Simulation summary

[SOGGA] Ba2PdAgC [P4/mmm]: N(E) within ~0.2 eV of E_F = 0.503 states/eV per atom
[LDA (VWN)] RuPdGa2 [P4/mmm]: N(E) within ~0.2 eV of E_F = 0.362 states/eV per atom
[PBEsol] SrAg2Y [Fm-3m]: N(E) within ~0.2 eV of E_F = 0.748 states/eV per atom, average electron speed at the Fermi level = 5.295 10⁵ m/s, Voigt–Reuss–Hill shear modulus = 21.67 GPa, VRH-averaged elastic modulus E = 57.19 GPa, elastic tensor component C11 = 77.63 GPa, elastic tensor component C12 = 40.32 GPa
[HSE06] Y2SiSe [P4/mmm]: N(E) within ~0.2 eV of E_F = 0.154 states/eV per atom, average electron speed at the Fermi level = 6.419 10⁵ m/s
[optB88-vdW] AgInSe2 [R-3m], -0.75% biaxial strain in the (11-20) plane: N(E) within ~0.2 eV of E_F = 0.340 states/eV per atom, average electron speed at the Fermi level = 4.064 10⁵ m/s
[MS-B86bl] AuGa5 [P-62m]: N(E) within ~0.2 eV of E_F = 0.346 states/eV per atom
[r2SCAN] In5NAs3Sb [R3m], at 0.5 GPa: N(E) within ~0.2 eV of E_F = 0.083 states/eV per atom
[r2SCAN+rVV10] Au3Si [Pm-3m]: N(E) within ~0.2 eV of E_F = 0.342 states/eV per atom, average electron speed at the Fermi level = 8.729 10⁵ m/s, intraband plasma frequency ω_p (isotropic average) = 6.810 eV, orientation-averaged ρλ product = 10.20 10⁻¹⁶ Ω m²